crystal & space group & lab value & functional & lattice thermal conductivity along a at 300 K by the Boltzmann equation in r2SCAN [W/(m K)] & lattice thermal conductivity along b at 300 K by the Boltzmann equation in r2SCAN [W/(m K)] & lattice thermal conductivity along c at 300 K by the Boltzmann equation in r2SCAN [W/(m K)] & free path beyond which half of the heat is carried at 300 K by the Boltzmann equation in r2SCAN [nm] & mean lattice thermal conductivity with one isotope of each element at 300 K by the Boltzmann equation in r2SCAN [W/(m K)] & share of the heat-carrying phonons' scattering that is by four-phonon collisions at 300 K by the Boltzmann equation in r2SCAN [%] \\
\hline
CaSc$_2$O$_4$ (calcium scandate) & Pnma, No. 62 & - & r²SCAN & 4.85 & 11.43 & 4.78 & 20.1 & 7.05 & 9.0 \\
SrZnOSe & P6$_3$mc, No. 186 & - & r2SCAN+rVV10 & 6.16 & 6.16 & 3.61 & 21.4 & 5.41 & 11.2 \\
SbS2 & P21 & - & r2SCAN+rVV10 & 1.18 & 0.99 & 1.86 & 28.7 & 1.34 & 8.0 \\
InGa$_4$Sb$_5$ & Imm2, No. 44 & Ga0.8In0.2Sb (alloy, F-43m): thermal conductivity = 0.068 W/(cm K) (polycrystal, 300 K) & r2SCAN+rVV10 & 17.94 & 13.62 & 15.10 & 357.4 & 15.72 & 16.1 \\
PbSb2O6-type CaSb2O6 & P-31m & - & r²SCAN & 16.60 & 16.60 & 6.11 & 44.9 & 13.26 & 4.3 \\
TlGe$_3$SbTe$_5$ & R3m, No. 160 & - & r2SCAN+rVV10 & 1.06 & 1.06 & 0.53 & 4.2 & 0.88 & 14.8 \\
CuTaO$_3$ & C2/m, No. 12 & - & r²SCAN & 3.52 & 2.51 & 3.37 & 46.5 & 3.14 & 16.2 \\
CuCdAlTe$_3$ & Cm, No. 8 & - & r²SCAN & 4.90 & 6.25 & 5.06 & 131.1 & 5.50 & 15.8 \\